First-principles data

Hf2Cr3N5 (I4/mmm) was studied in PET-OMat-S (machine-learned potential) (remark: not the ground state), where its bulk modulus K equals 200 GPa.